[PBEsol] AgCu₂MnSe₄ (#39): enthalpy of formation = -0.1 eV/atom
[HSE06] TiSn2TaO6 (Fm-3m) (remark: doubtful: it includes the strain energy of another functional's geometry): enthalpy of formation = -2.1 eV/atom
[TM] InNi₂Al (#123) (remark: doubtful: it includes the strain energy of another functional's geometry): enthalpy of formation = -0.4 eV/atom
[PET-OMat-S (machine-learned potential)] SrAg4Sn (F-43m): enthalpy of formation = -0.3 eV/atom